Simulation summary

- pristine (111) facet of Ag, ordered monolayer of the thiol C7H8S (R-SH → RS* + ½ H2, R = benzyl), 3.47 molecules per square nanometre, with 1 in the computational cell: rev-vdW-DF2 (remark: without the metal adatoms that real thiolates bind) average number of bonds to the surface 3 per molecule, average length of the bonds between the molecule's sulfur and surface silver 2.57 Å